DFT results

ReSTe [F-43m], Cd substituting for Re, 1 in 16 by r²SCAN (remark: doubtful) -> ΔE_sub 2.1 eV